Calculated properties

According to PBEsol ΔSCF on r2SCAN+rVV10 geometries, a Cl atom (bonded to O and Zn of the surface; accepting an H bond from O) of reacted Cl2 (split into Cl (on Zn) and Cl (on O and Zn)) on hydroxylated wurtzite ZnO(0001), with 5.6 bridging OH per nm² (coverage 0.92 per nm²) (remark: its lab check passed, but had no case like this; the slab has an unscreened polarization field; the slab's own field lowers the top's lines by roughly 0.2 eV against the substrate's; other products may be lower; less sure, as electrons probably drifted into a level that the hole pulls down) has a binding energy E_b of the chlorine 2p3/2 level with respect to the vacuum level of the surface without adsorbates (calibrated to one measured line) of 203.88 eV.
At the rev-vdW-DF2//r2SCAN+rVV10 level, the reaction PHC(CH3)3* → PC(CH3)3* + H* (decomposition of an adsorbed fragment; the group's H moves to a surface Ge atom that is bonded to its site, and its P atom bonds to a surface Ge atom that is bonded to its site) at neighbouring atoms of two dimers in one row (Ge-PHC(CH3)3 and Ge-H) on otherwise unpassivated Ge(001)-(2×1) (lateral cell area of 2.56 nm²) (remark: not checked against measurements) shows a reaction energy of 0.17 eV and a reaction energy for forming the product at the most favorable site found of 0.22 eV.
At the HSE06 on r2SCAN geometries level, an O atom (bonded to 1 In and 3 Zn; 2.84 Å from the defect) at an O vacancy with one H 4.2 Å away (charge -1; as H on metal; the missing O was bonded to 1 In and 3 Zn; the metals nearest to the vacant site are Ga at 1.5 Å, In at 1.8 Å, Zn at 2.5 Å, Zn at 2.6 Å and Zn at 3.3 Å) in amorphous InGaZnO_x (In/Ga/Zn molar ratio 1/1/4) (remark: such values missed their lab check; a learned potential made the glass; metals trap two of the electrons, and in HSE06 such forms are almost never as stable as charge +1) shows a ¹⁷O NMR quadrupolar coupling parameter C_Q of -1.78 MHz.
At the r2SCAN+rVV10 level, (0001)-oriented wurtzite Al₀.₆₇Sc₀.₃₃N between shorted (111)-oriented platinum electrodes (8 cation planes thick, ordered alloy with zigzag chains of the rarer cation, fcc Pt strained to fit the film, abrupt single-domain model, with 1 N removed and 1 O added for each outermost cation at its top interface, polarized away from the top interface) (remark: the same calculation in HSE06 missed its lab check) shows an n-type SBH (polarization away from the interface) of 1.80 eV, a φ_Bn at the interface where P points from the film into the electrode of 2.20 eV, a depth of the valence-band maximum below the electrode Fermi level (P away from the interface) of 1.58 eV and a hole injection barrier at the electrode to which the polarization points of 1.18 eV.
At the PBEsol on r2SCAN+rVV10 geometries level, an unsupported (001) nanosheet comprising 6 cationic layers of m-HfO₂ (P21/c) (Nd-doped on Hf sites in a 2×1 cell, 2 Nd and 1 O vacancy per 53 Å² cell, bare, dopants in the outermost cation layer) (remark: the same calculation in r2SCAN+rVV10 missed its lab check; includes a lasting rearrangement of the host; the doped film is only metastable with the dopants in the middle) shows a neodymium segregation energy relative to the mid-slab position, negative values favorable of -1.474 eV per Nd.
At the HSE06 hybrid DFT level, P on Si's site next to P on Si's site in α-quartz SiO2 [P3221] (net spin 1 μB at charge -1 and 0 μB at charge -2, in a metastable form at charge -1) (remark: one charge is never the lowest (negative U); one vibration describes it poorly; such values missed their lab check) shows an electron–phonon coupling strength (Huang–Rhys factor) in charge state -1, from the geometry of charge state -2 of 75, an effective vibrational energy ħΩ of the charge -1 state along the -1/-2 configuration coordinate of 20 meV, an electron–phonon coupling strength (Huang–Rhys factor) in charge state -2, from the geometry of charge state -1 of 64, an effective vibrational energy ħΩ of the charge -2 state along the -1/-2 configuration coordinate of 25 meV and an emission FWHM at 0 K for hole capture in charge state -2 of 0.56 eV.
At the HSE06 hybrid DFT level, the complex formed by aluminum-site gallium and aluminum-site magnesium in AlN (charge 0, spin 1/2, about Cs symmetry, nucleus: N with 2 Al at 1.90 Å, 1 Ga at 1.96 Å and 1 Mg at 2.24 Å, with the most spin) shows an a_iso(¹⁴N) of 17.9 MHz, a ¹⁴N anisotropic hyperfine constant b (A∥ = a + 2b) of 31.4 MHz, a ¹⁴N NQCC of 4.89 MHz, an electric field gradient asymmetry parameter of 0.24, a site spin magnetisation (Voronoi-cell integration) of 0.661 electrons and a PAW-sphere s spin population of the atom of 0.015 electrons.
At the r2SCAN meta-GGA level, H_i in a-Sn-Zn-O (Sn:Zn = 1:1) (q = -1, hydroxyl, d(O–Zn) = 2.02, 2.18 Å, d(O–Sn) = 2.16 Å, d(H···O) = 1.73 Å to the next O) (remark: a learned potential made the glass; this method's wavenumbers just missed their lab check) shows an O-H stretching mode frequency (harmonic) of 3227 cm^-1, a length of the O–H bond of 0.988 Å and a Bader charge of the hydrogen atom of 0.62 e.
At the r2SCAN meta-GGA level, N on O's site next to a vacancy of Y in cubic Y2O3 [Ia-3] (charge +2, C1 symmetry, atom: the defect's N, with 2 O and 2 Y as neighbours) shows an Einstein frequency along the stiffest axis (all other atoms fixed) of 1011 cm^-1, a ν̃_E (intermediate-stiffness axis, all other atoms fixed) of 981 cm^-1 and an Einstein wavenumber along the softest principal axis (all other atoms fixed) of 198 cm^-1.
According to HSE06 hybrid DFT, S on As's site next to a vacancy of Ga in zinc-blende GaAs [F-43m] (charge -1, spin 1/2, about Cs symmetry, nucleus: As with 3 Ga at 2.43 to 2.47 Å, with the most spin, mean of 2 alike) (remark: the isotropic part lacks core polarization; in a test radical the isotropic part was over 25% off the all-electron value) has a smallest-magnitude principal value of the ⁷⁵As hyperfine tensor of 313 MHz, a ⁷⁵As hyperfine principal component A_2 (ordered by magnitude) of 317 MHz and an arsenic-75 hyperfine tensor eigenvalue with the largest absolute value of 587 MHz.
At the PBEsol (partly with r2SCAN force constants) + T-matrix and Boltzmann transport level, gallium-site niobium in beta-Ga₂O₃ [C2/m, monoclinic] (Ga(oct) site, q = +1, 1 unpaired electron, phonon scattering by free carriers omitted, 1×10^20 cm^-3 defects, orientation-averaged) (remark: the same calculation in r2SCAN missed its lab check on dopants that give free carriers; the defect's scattering is probably a little low; leaves out scattering by the defect's spin or reorientation) shows a phonon heat conductivity at a temperature of 200 K of 24.7 W/(m·K), a phonon heat conductivity at a temperature of 400 K of 11.4 W/(m·K) and a phonon heat conductivity at a temperature of 600 K of 7.51 W/(m·K).
At the HSE06 hybrid DFT level, the complex formed by hafnium-site yttrium and a missing oxygen atom in ordered Hf₀.₅Zr₀.₅O₂ [Pc, monoclinic] (polar orthorhombic phase, Hf and Zr in alternate (001) planes, charge 0, spin 1/2, on the O site with 2 Hf and 1 Zr at a mean 2.11 Å, about C1 symmetry, nucleus: Zr with 6 O at 2.03 to 2.22 Å, with the most spin) (remark: the isotropic part is numerically unsure by about 3 MHz; the isotropic part lacks core polarization) shows a ⁹¹Zr principal hyperfine coupling constant of smallest magnitude of -65.8 MHz, a zirconium-91 principal hyperfine coupling (intermediate in magnitude) of -70.4 MHz and a largest-magnitude principal value of the ⁹¹Zr hyperfine tensor of -107 MHz.
According to DFT (PBEsol), Y-substituted polar orthorhombic Hf₀.₂₅Zr₀.₇₅O₂ with Y on 6.25% of cation sites and 1.56% of the O sites vacant to compensate it (stress-free, single Zr₂₃Hf₇Y₂O₆₃ special quasirandom structure, lowest-barrier path found without constraints for polarization reversal in 32 formula units) (remark: not checked against measurements) has a ferroelectric switching energy barrier of 30.3 meV per formula unit.
According to HSE06 hybrid DFT, an O vacancy with added Cl near the interface of amorphous HfO2 on amorphous SiO2 (2.7 Å into the amorphous HfO2 from interface 1) (remark: one site in one model) has a total spin magnetic moment (q = 0) of 1 μB, a d(Cl–Hf), shortest bond of the Cl atom, q = 0 of 2.538 Å, an IAO-based partial atomic charge on Cl at total charge 0 of -0.21 e and a largest atomic Hirshfeld spin population, on Hf, charge state 0 of 0.38 μB.
At the RPBE level, diffusion of the interstitial C along the coincidence interface of RuAl(110) with O-terminated α-quartz SiO2(0001) (near-coincidence 10:6 cell, rotated through 0°, SiO₂ layer under 1.1% and -1% in-plane strain) (remark: the same calculation in r2SCAN missed its lab check; an idealized interface; some host atoms leave their sites in the lowest form; not relaxed in its magnetic state; the interface was relaxed in a higher electronic state) shows a migration energy barrier in the [001] direction of 1.88 eV, a migration energy barrier in the [11̄0] direction of 1.42 eV, a lowest activation energy for migration along the boundary minus that in the bulk of -0.12 eV and a migration barrier in the easiest direction minus the bulk's, plus the segregation energy of -0.75 eV.
At the r2SCAN-D4/SMD//B3LYP-D4 level, the Si-N cleavage reaction in the SiN_x wet etch by aqueous HF (model cluster SiF₃-N(SiH₃)₂) (6 additional explicit water molecules, 1 M etchant, associative mechanism) (remark: this method missed its lab check; the change with temperature is unreliable; ωB97M-V's Si-N barriers are far below those from measured etch rates) shows a log10 of the Eyring rate constant per bond (s⁻¹) at 80 °C and 1 M etchant of 7.5.